First-principles data

Q: What does r2SCAN + SOC give for n-type conduction in YZnF5 (yttrium zinc fluoride) (space group C2/c)?
A: The Seebeck coefficient at 900 K (doping 1e+18 per cm³) is -568 μV/K, the Seebeck coefficient at 900 K (doping 1e+19 per cm³) is -370 μV/K and the Seebeck coefficient at 900 K (doping 1e+20 per cm³) is -183 μV/K.